First-principles data

HSE06 hybrid DFT run on tetragonal GaAlSb2 in No. 115 finished: calculated E_g (direct) = 1.432 eV
DFT-LDA run on trigonal GaB2N2P in No. 156 finished: calculated E_g (direct) = 1.338 eV
r2SCAN meta-GGA run on GaAlB2N4 in Cm finished: calculated E_g (direct) = 4.481 eV
PBE0 run on trigonal AgCuCl2 in No. 156, +1.2% equibiaxial strain in (0001) finished: calculated E_g (direct) = 2.779 eV